Formula  Case  Functional  Remark  Result
the reaction CH3CH2I* → CH3CHI* + H* on Ir(111) precovered with 4.8 I per nm²  1.03 nm² cell  harmonic transition-state theory on optB88-vdW//rev-vdW-DF2  the same calculation in rev-vdW-DF2 missed its lab check on clean surfaces' barriers  log10 kf(200 °C) in s⁻¹ 1.8; log10 kf(300 °C) in s⁻¹ 3.6; log10 kf(400 °C) in s⁻¹ 4.8; log10(reaction probability per collision from the gas) at 300 °C, site blocking by the layer ignored -7.6
reaction Ru(acac)2(CO)2* + O* → Ru(CH3C(O)CHC(CH2)O)(acac)(CO)2* + OH* on Ru(0001) precovered with 5.0 O per nm²  1.59 nm² cell, acac: acetylacetonate  harmonic transition-state theory on optB88-vdW//rev-vdW-DF2  the same calculation in rev-vdW-DF2 missed its lab check on clean surfaces' barriers; may be too fast, as any rise to the separated fragments isn't counted  log10 of the forward rate constant in s⁻¹ at 200 °C, per site at unit coverages 4.1; log10 of the forward rate constant in s⁻¹ at 300 °C, per site at unit coverages 5.7; log10 of the forward rate constant in s⁻¹ at 400 °C, per site at unit coverages 6.8
reaction of adsorbed HI with adsorbed F to give adsorbed HF and adsorbed I on Mo(110) pre-covered with 10.7 F atoms per nm²  slab area 1.12 × 10⁻¹⁴ cm² per cell  harmonic transition-state theory on r2SCAN+rVV10//rev-vdW-DF2  the same calculation in rev-vdW-DF2 missed its lab check on clean surfaces' barriers; an adsorbed state may be short-lived; the layer rearranges into a higher form than its reference, and a lower one may exist; the layer has a lower arrangement that the search missed  log10 of the forward rate constant in s⁻¹ at 200 °C, per site at unit coverages 10.4; log10 of the forward rate constant in s⁻¹ at 300 °C, per site at unit coverages 10.8; log10 of the forward rate constant in s⁻¹ at 400 °C, per site at unit coverages 11.0; log10(k_rev/s⁻¹) at 300 °C, per site at unit coverages 2.5
the reaction Rh(hfac)(CO)2* → Rh(CO)2* + hfac* on Rh(111) precovered with 2.5 I per nm²  1.57 nm² cell, hfac: hexafluoroacetylacetonate  harmonic transition-state theory on rev-vdW-DF2  this method missed its lab check on clean surfaces' barriers; the barrier may be too high, as the path starts above the reactants' lowest state  log10 kf(200 °C) in s⁻¹ 2.5; log10 kf(300 °C) in s⁻¹ 4.5; log10 kf(400 °C) in s⁻¹ 5.9; log10(reaction probability per collision from the gas) at 300 °C, site blocking by the layer ignored 0.0
reaction Al(EtCp)Cl2* → AlCl2* + (EtCp)* on Al/Ru-terminated RuAl(110)  -  harmonic transition-state theory on RPBE//rev-vdW-DF2  an adsorbate's ring lies on the surface, and has nearly left its metal  log10 kf(200 °C) in s⁻¹ 10.8; log10 kf(300 °C) in s⁻¹ 11.3; log10 kf(400 °C) in s⁻¹ 11.7
AlI3* → AlI2* + I* on Al/Ni-terminated NiAl(110) with 3.7 (Cp) per nm² already adsorbed  slab area 1.64 × 10⁻¹⁴ cm² per cell  harmonic transition-state theory on rev-vdW-DF2  this method missed its lab check on clean surfaces' barriers; an adsorbed state may be short-lived; it may split as it lands; the barrier may be too high, as the path starts above the reactants' lowest state; the saddle has no imaginary mode on a rigid slab; may be too fast, as any rise to the separated fragments isn't counted  log10 kf(200 °C) in s⁻¹ -4.4; log10 kf(300 °C) in s⁻¹ -1.5; log10 kf(400 °C) in s⁻¹ 0.6
the reaction Al(N(CH3)2)3* → Al(N(CH3)2)2* + N(CH3)2* on Al-terminated θ-CuAl2(001) precovered with 2.2 dmap per nm²  1.83 nm² cell, dmap: 1-dimethylamino-2-propoxide  harmonic transition-state theory on r2SCAN+rVV10//rev-vdW-DF2  the same calculation in rev-vdW-DF2 missed its lab check on clean surfaces' barriers; the layer rearranges into a higher form than its reference, and a lower one may exist; the surface itself rearranges; may be too fast, as any rise to the separated fragments isn't counted  log10 kf(200 °C) in s⁻¹ -4.1; log10 kf(300 °C) in s⁻¹ -1.1; log10 kf(400 °C) in s⁻¹ 0.9